Simulation summary

Within r2SCAN+rVV10, BaLaAgTeSe2 (Cmcm) is found to have an electron density-of-states effective mass of 1.1 m₀, a conduction-band effective DOS at 300 K of 2.9e+19 cm^-3, an energy separation between the two lowest conduction bands of 0.18 eV, a hole effective mass of 0.63 m₀, a DOS effective mass m*_DOS (holes) of 0.84 m₀ and a Nv at 300 K of 1.9e+19 cm^-3.

PtSbTe4 (P2/m) was studied in r2SCAN+rVV10, where its mean Pt Bader volume equals 21.3 Å^3, its mean Sb Bader volume equals 24.4 Å^3 and its mean Te Bader volume equals 31.1 Å^3.

La2MgCoTe (P4/mmm) was studied in r2SCAN+rVV10, where its N(EF) equals 0.45 per eV per atom.

Zr2Mn3Ir (R-3m) was studied in r2SCAN meta-GGA, where its real part of the dielectric function at 633 nm equals 3.0 and its ε″(633 nm) equals 27.

ZnInMoF6 (P312) was studied in r2SCAN+U, where its formation energy equals -2.5 eV per atom.

Within r2SCAN meta-GGA, SrNi5Sb2 (Immm) is found to have a ρ × λ (worst axis) of 20.8 ×10⁻¹⁶ Ω m².

Gd2AsBr2 (P-3m1) was studied in HSE06 hybrid DFT, where its computed band gap equals 0.0 eV.

Ta5Nb6Rh (Cmmm) was studied in r2SCAN meta-GGA, where its reflectance at 450 nm equals 56 %, its reflectance at 550 nm equals 61 %, its reflectance at 633 nm equals 64 % and its reflectance at 650 nm equals 65 %.

Cu2ZnF6 (Pnnm) was studied in r2SCAN meta-GGA, where its electron effective mass along the c axis equals 24 m₀ and its electron effective mass along [100] equals 30 m₀.

Within r2SCAN+rVV10, TlNBr (P21/c) is found to have a distance to the convex hull of 60 meV/atom, an atomization energy per atom of 3.47 eV per atom, a crystallographic density Dx of 5.03 g/cm³ and an energy of formation including the spin-orbit interaction of -0.537 eV per atom.

LaPd2Cu3 (P6/mmm) was studied in r2SCAN meta-GGA, where its electron occupation of the 5d subshell per lanthanum atom equals 2.1, its band center ε_5d − EF of occupied La states equals -3.11 eV, its electron occupation of the 4f subshell per lanthanum atom equals 0.2, its band center ε_4f − EF of occupied La states equals -2.62 eV, its electron occupation of the 4d subshell per palladium atom equals 9.3 and its band center ε_4d − EF of occupied Pd states equals -3.34 eV.

Within r2SCAN+rVV10, Tl4IBr3 (Cmmm) is found to have a centre of gravity of the occupied Br 4p states with respect to the top of the valence band of -2.14 eV.

Within r2SCAN meta-GGA, Pd2Ag2Al (I4/mmm) is found to have an EFG Vzz (Al) of -0.58 ×10²¹ V/m², an EFG asymmetry parameter η at the Al site of 0.00, a modulus of the aluminum nuclear quadrupole coupling e²Qq/h of 2.06 MHz and a highest-frequency Al NQR line of 0.618 MHz.

Sc2AsSe (P63/mmc) was studied in r2SCAN meta-GGA, where its mean imaginary dielectric constant ε₂ due to interband transitions at wavelengths of 800 to 2500 nm equals 8.5.

Within r2SCAN meta-GGA, BaPt2Zn2 (I4/mmm) is found to have a real part of the dielectric function at 633 nm of -0.53 and an ε″(633 nm) of 14.

Within r2SCAN shifted to the HSE06 gap, Pb2HgNpO6 (R3) is found to have a zero-frequency electronic refractive index of 2.40, an ε∞ of 5.77, an index of refraction at 589 nm of 2.52, a double refraction at long wavelengths of 0.045, a birefringence value (Δn) at λ = 589 nm of 0.046 and a constringence of 15.

Within r2SCAN+rVV10 shifted to the HSE06 gap, PbPaNS2 (P4/nmm) is found to have a no(589 nm) of 4.10 and a refractive index n in the crystallographic c direction at λ = 589 nm of 4.33.

Within r2SCAN+rVV10, HgThCl6 (R-3) is found to have an effective mass of electrons of 1.50 m₀.

ScNb2Rh9 (P4/mmm) was studied in r2SCAN meta-GGA (remark: metallic, and in good metals electrons carry most of the heat), where its Pugh ratio (K/G) equals 1.79, its longitudinal speed of sound equals 6.23 km s⁻¹, its speed of sound (transverse waves) equals 3.53 km s⁻¹, its average sound velocity equals 3.92 km s⁻¹, its θ_Debye equals 478 K and its minimum lattice thermal conductivity equals 1.2 W/(m·K).

Within r2SCAN meta-GGA, Sr2MnCrN4 (Pmmn) is found to have an electron occupation of the 3d subshell per manganese atom of 5.3, a centre of gravity of the occupied Mn 3d states with respect to the top of the valence band of -2.78 eV, an electron occupation of the 3d subshell per chromium atom of 4.3, a centre of gravity of the occupied Cr 3d states with respect to the top of the valence band of -4.10 eV, an electron occupation of the 2p subshell per nitrogen atom of 4.3 and a centre of gravity of the occupied N 2p states with respect to the top of the valence band of -3.20 eV.

AcBS3 (Pna21) was studied in r2SCAN meta-GGA, where its nearest-neighbour B–S distance equals 1.81 angstrom and its nearest-neighbour Ac–S distance equals 3.02 angstrom.

MnRh4Ga3 (Pmmm) was studied in r2SCAN meta-GGA, where its N(EF) equals 0.19 per eV per atom.

Within r2SCAN+rVV10, C15H8BrNS2 (P-1) is found to have an EFG Vzz (N) of -7.77 ×10²¹ V/m², an EFG asymmetry parameter η at the N site of 0.01, a modulus of the nitrogen nuclear quadrupole coupling e²Qq/h of 3.84 MHz, a highest-frequency N NQR line of 2.89 MHz, an EFG Vzz (Br) of 73.1 ×10²¹ V/m² and an EFG asymmetry parameter η at the Br site of 0.08.

Within GW (G0W0@r2SCAN), La2Ti2SiO9 (C2/m) is found to have a computed band gap of 4.8 eV.